[ωB97M-V/SMD//B3LYP-D4 with 12 explicit outer waters] aqueous [CuF3(H2O)3]⁻, octahedral, doublet: total intrinsic atomic orbital charge on the outer waters = -0.14 e
[ωB97M-V/SMD//B3LYP-D4 with 12 explicit outer waters] uncharged aqueous species [Si(C6H4NO2)(OH)3], trigonal bipyramidal, singlet, ligand bound by 1 carboxyl O and 1 ring N; ligand, in any protonation state: picolinate: total intrinsic atomic orbital charge on the outer waters = -0.06 e
[ωB97M-V/SMD//B3LYP-D4 with 12 explicit outer waters] monocation [LaF2(H2O)6]⁺ in water solution, dodecahedral, S = 0: total intrinsic atomic orbital charge on the outer waters = 0.20 e
[ωB97M-V/SMD//B3LYP-D4 with 12 explicit outer waters] monoanion [GaCl4]⁻ in water solution, tetrahedral geometry, singlet state: total intrinsic atomic orbital charge on the outer waters = -0.14 e
[ωB97M-V/SMD//B3LYP-D4 with 12 explicit outer waters] aqueous [MoO(NH3)(OH)3(H2O)], octahedral, doublet: total intrinsic atomic orbital charge on the outer waters = -0.09 e
[ωB97M-V/SMD//B3LYP-D4 with 12 explicit outer waters] uncharged aqueous species [Ti(C6H5O3)(OH)3(H2O)], octahedral, singlet, ligand bound by 1 carbonyl O and 1 phenolic O; ligand, in any protonation state: maltolate: total intrinsic atomic orbital charge on the outer waters = -0.04 e
[ωB97M-V/SMD//B3LYP-D4 with 12 explicit outer waters] [Ga(C3H5O3)(H2O)4]2+ in water, octahedral, singlet, ligand bound by 1 alcohol OH and 1 carboxyl O, protonated at coordinated alcohol O; ligand, in any protonation state: L-lactate: total intrinsic atomic orbital charge on the outer waters = 0.69 e
[ωB97M-V/SMD//B3LYP-D4 with 12 explicit outer waters] [Ni(NH2OH)3(H2O)3]2+ in water, octahedral, triplet, ligand bound by 3 amine N, protonated at O on N ×3; ligand, in any protonation state: hydroxylamine: total intrinsic atomic orbital charge on the outer waters = 0.28 e
[ωB97M-V/SMD//B3LYP-D4 with 12 explicit outer waters] monocation [Fe(C4H4O6)(H2O)4]⁺ in water solution, octahedral, sextet, ligand bound by 1 alcohol O and 1 carboxyl O, protonated at alcohol O and carboxyl O; ligand, in any protonation state: L-tartrate: total intrinsic atomic orbital charge on the outer waters = 0.47 e
[ωB97M-V/SMD//B3LYP-D4 with 12 explicit outer waters] uncharged aqueous species [Ta(C4H5NO4)(OH)3], octahedral, singlet, ligand bound by 1 amine N and 2 carboxyl O; ligand, in any protonation state: L-aspartate: total intrinsic atomic orbital charge on the outer waters = 0.13 e
[ωB97M-V/SMD//B3LYP-D4 with 12 explicit outer waters] monoanion [Fe(C2O4)2(H2O)2]⁻ in water solution, octahedral, sextet, ligand bound by 4 carboxyl O; ligand, in any protonation state: oxalate: total intrinsic atomic orbital charge on the outer waters = -0.03 e
[ωB97M-V/SMD//B3LYP-D4 with 12 explicit outer waters] aqueous [Cu(CH5N)(H2O)5]²⁺, octahedral, doublet, ligand bound by 1 amine N; ligand, in any protonation state: methylamine: total intrinsic atomic orbital charge on the outer waters = 0.48 e